First-principles data

[r²SCAN with spin–orbit coupling] monoclinic C16H16ClNO3S in P21: valence spin splitting = 0.00 meV, conduction spin splitting = 0.00 meV